Substitutional Pt neighboring a Li interstitial defect in diamond cubic elemental silicon in Fd-3m (charge +1, atom: Si with 1 Pt at 2.36 Å, 3 Si at 2.38 Å and 1 Li at 2.68 Å, 2.4 Å from the defect) was studied in r2SCAN ΔSCF (remark: such values missed their lab check; the ground state's spin is unsure; one k-point can split like atoms by about 0.3 eV; the frozen core may make Si's shifts 10 to 20% too large), where its initial-state Si 2p binding-energy shift with respect to the pristine crystal equals 0.65 eV. Si on Al's site next to interstitial H in zinc-blende AlAs in F-43m (charge 0, atom: Si with 1 H at 1.55 Å and 4 As at 2.39 to 2.84 Å, part of the defect) was studied in r2SCAN ΔSCF (remark: such values missed their lab check; one k-point can split like atoms by about 0.3 eV; the frozen core may make Si's shifts 10 to 20% too large), where its initial-state Si 2p binding-energy shift with respect to the Si_Al defect with charge +1 equals -0.83 eV. Within PBEsol ΔSCF on HSE06 geometries, a Si atom (bonded to 3 N at 1.75 to 1.79 Å and 1 Si at 2.42 Å; 1.5 Å from the defect's centre; 0.5 Å into the amorphous Si3N4 from the interface) at an O vacancy (charge -1; spin moment 1 μB; 0.3 Å into the amorphous Si3N4 from the interface) in a stack of layer of SiO<sub>2</sub> on top of Si<sub>3</sub>N<sub>4</sub> (remark: atoms' shifts narrowly missed their lab check; one small model of the interface; the carrier is trapped on other atoms nearby; the frozen core made Si's shifts 12% too large in test molecules) is found to have a Si 2p chemical shift due to initial-state effects, relative to the same atom in the defect-free system of -0.61 eV and a Si 2p ΔBE, final-state part (with defect minus without, same atom) of -0.48 eV.